formula & symmetry & case & functional & theoretical E_g [eV] \\
\hline
InAl3P2Sb2 & No. 8 & +1% equibiaxial strain in (001) & HSE & 1.61 \\